compound & space group & system & theory & remark & result \\
\hline
clean Mo(110) & - & reaction MoOF4 → MoOF3* + F* at a full inhibitor layer of acetylacetone (enol) (bound by Hacac → C5H7O2* + ½ H2; 3.3 per nm²), 1.54 nm² cell, gas at 10 Pa & transition-state theory on rev-vdW-DF2//r2SCAN+rVV10 & not checked against measurements; each molecule is taken to wait as the bound ion; from a constrained structure, not a true saddle; other bonds change too; the adsorbed precursor is ionized, so this holds only at about one per cell; the top may be a constrained point on the way into the layer; with estimated vibrations & Arrhenius activation energy of the reaction from the adsorbed state at 400 °C 1.90 eV; log10 of the rate constant from the adsorbed state in s⁻¹ at 400 °C -1.9; log₁₀ of the forward reaction rate per surface site (s⁻¹) at 400 °C, back reaction ignored -6.6 \\
the reaction H2* + F* → HF* + H* on Al/Ir-terminated IrAl(110) & - & - & harmonic transition-state theory on r2SCAN+rVV10//rev-vdW-DF2 & the same calculation in rev-vdW-DF2 missed its lab check on barriers; only an estimate, as no saddle converged & log10 k$_{fwd}$ (s⁻¹ per site, unit coverages) at 200 °C 12.8; log10 k$_{fwd}$ (s⁻¹ per site, unit coverages) at 300 °C 12.4; log10 k$_{fwd}$ (s⁻¹ per site, unit coverages) at 400 °C 12.1; log10 of the backward rate constant in site⁻¹ s⁻¹ at 300 °C and unit coverages 11.6 \\
clean surface of amorphous InGaZnO$_4$ & - & etch step HBr(g) → Br (on 2 Zn) + H (on 1 O) (HBr splitting its H-Br bond, starting over Ga and O), 1.16 nm² cell & r2SCAN+rVV10 & one patch of a glass that a learned potential made & change in zero-point energy from the separated reactants to the product 0.17 eV \\
gas-phase reaction BiH2Cl → BiH2 + Cl & - & - & ωB97M-V//PBE0-D3(BJ) & not checked against measurements & bond dissociation enthalpy, ΔH_298 296.5 kJ mol⁻¹; ΔG$_r$ at 298 K and 1 bar 261 kJ mol⁻¹; ΔG$_r$ at 500 K and 1 bar 236 kJ mol⁻¹; ΔG$_r$ at 700 K and 1 bar 212 kJ mol⁻¹ \\
an As dangling bond (backed by one Al, one Ga and one In) with added Cl near the interface of Al2O3 on As-terminated In0.5Ga0.5As(001) & - & 0.8 Å into the In0.5Ga0.5As from interface 2, the lower As-terminated (001) face of In0.5Ga0.5As against Al2O3 & r²SCAN & one site in one model; shallow levels aren't counted; a lower structure may be missing; the passivant doesn't stay bonded at the defect; includes a wider rearrangement of the stack; the defect moves or rebonds away from this site & charge state with the lowest formation energy at every Fermi level in the In$_{0.5}$Ga$_{0.5}$As gap -2 e \\
beta-gallium oxide & C2/m, #12 & C interstitial, net spin 1 μB at charge +3 and 0 μB at charge +2, in a metastable form at charge +3 & r²SCAN & one charge is never the lowest (negative U); one vibration describes it poorly; the host also self-traps holes; from an extrapolated curve; such barriers missed their lab check, and real ones can be far lower & classical hole capture barrier at charge +2 from the configuration coordinate diagram 0.52 eV; Marcus hole-capture barrier, q = +2 0.38 eV \\
a free-standing (100) film of 6 cation layers cut from rutile (P42/mnm) TiO2 & - & 2×2 cell, with 1 H2O taken up on each face per 54 Å² cell & one-shot HSE06 on r2SCAN+rVV10 orbitals and geometries & the same calculation in r2SCAN+rVV10 missed its lab check & surface energy γ (mean of both faces, relative to the crystal and free H2O at 0 K) 0.48 J m-2; energy of adsorption on the initially bare film, per H$_2$O (negative when energetically favoured) -0.930 eV \\
an isolated pair of neutral He and Y atoms & - & lowest electronic state found, spin-unrestricted & scalar-relativistic CCSD(T) & unlike r2SCAN's & net number of unpaired electrons at 0.9 Å 1 \\
amorphous Al$_2$O$_3$ surface bearing 7.2 OH groups per nm² & - & reaction [C2H5S2]* + MoO2Cl2 → Cl* + [C2H5S2]MoO2Cl at a full inhibitor layer of 1,2-ethanedithiol (bound by ethanedithiol + OH* → C2H5S2* + H2O; 2.7 per nm²), 1.11 nm² cell, gas at 10 Pa & transition-state theory on ωB97M-V//r2SCAN+rVV10 & not checked against measurements; an unconfirmed saddle; in the adsorbed product the ligand only bridges to the surface; one patch of a glass that a learned potential made; the slab has a lower form; with estimated vibrations & log10 of the reverse rate constant in s⁻¹ at 400 °C 6.9 \\
amorphous In-Ga-Zn-O (In:Ga:Zn = 3:1:2) & - & In atom (bonded to 6 O at 2.05 to 2.41 Å), defect-free, quenched sample 4 & HSE06 on r2SCAN geometries & such values missed their lab check, which had only other elements; a learned potential made the glass; the sign means little, as η is near 1 & quadrupole coupling constant C_Q of ¹¹⁵In -322 MHz \\
clean Ru(0001) & - & tetrakis(dimethylamido)titanium adsorbed on a full inhibitor layer of acetic acid (bound by AcOH → C2H3O2* + ½ H2; 7.6 per nm²), 1.57 nm² cell & optB88-vdW//r2SCAN+rVV10 & not checked against measurements & molecular adsorption energy (negative if bound) -0.75 eV \\
monoclinic HfO$_2$ (P21/c) alloyed with Ce at 6.25% of the metal sites & - & clamped to the polar phase's (111) plane at +3% biaxial strain, in its own lowest orientation, one quasi-random Hf30Ce2O64 cell & r²SCAN & not checked against measurements & shortest pseudocubic lattice parameter 5.004 Å; intermediate-length cell edge in the pseudocubic setting 5.170 Å; long-axis lattice parameter of the pseudocubic cell 5.353 Å \\
ZB indium phosphide & - & As interstitial & r2SCAN+rVV10 & - & arsenic Bader net charge at a total defect charge of +3 0.36 e \\
Fe + Se system (two neutral atoms in free space) & - & lowest electronic state found, spin-unrestricted & scalar-relativistic LDA & unlike r2SCAN's & net number of unpaired electrons at 0.4 Å 0.00; net number of unpaired electrons at 1.2 Å 0.00; net number of unpaired electrons at 1.3 Å 0.00; net number of unpaired electrons at 1.4 Å 2; net number of unpaired electrons at 1.5 Å 2 \\
non-crystalline SiO$_2$ carrying 4.1 Si-CH$_3$ terminations per nm² of surface & - & C atom (in a molecule with no bond to the surface; bonded to 3 H and N; one of 6 alike) of intact adsorbed HfCp(NMe2)3, coverage 0.69 per nm² & r2SCAN ΔSCF on r2SCAN+rVV10 geometries & its lab check passed, but had no case like this; one small patch, and a learned potential made the glass & E$_B$(C 1s) (adsorbate-free surface E$_{vac}$ = 0, calibrated to one experimental line) 289.89 eV \\
gas-phase ligand exchange SiH3N(CH3)2 + SiH3N(CH3)2 → SiH2(N(CH3)2)2 + SiH4 & - & - & transition-state theory with Eckart tunneling on ωB97M-V//ωB97X-D3(BJ) & not checked against measurements & log10 P$_{rxn}$ (per collision, T = 100 °C, high-pressure limit) -16.9; log10 P$_{rxn}$ (per collision, T = 200 °C, high-pressure limit) -14.8; log10 P$_{rxn}$ (per collision, T = 300 °C, high-pressure limit) -13.4; log10 P$_{rxn}$ (per collision, T = 400 °C, high-pressure limit) -12.4 \\